- NbWS<sub>2</sub>Se<sub>2</sub> (P3m1): r²SCAN (remark: doubtful) density of states within about 0.4 eV of the Fermi level 0.369 states/eV per atom
- vanadium tantalum silicide VTa<sub>3</sub>Si<sub>4</sub> (Pmm2), point defect W<sub>Ta</sub> (site 2 of 3), with 8.33% tungsten: PBE density of states within about 0.4 eV of the Fermi level 0.447 states/eV per atom
- tantalum molybdenum carbide TaMoC<sub>2</sub> (P-6m2), point defect Nb<sub>Ta</sub>, with 11.1% niobium: LDA density of states within about 0.4 eV of the Fermi level 0.527 states/eV per atom
- copper aluminate spinel, point defect V<sub>Al</sub><sup>0</sup>, 28 atoms/cell: vdW-DF-cx density of states within about 0.4 eV of the Fermi level 0.744 states/eV per atom, net spin moment of the cell 0.007 μB, largest spin moment on one atom 0.003 μB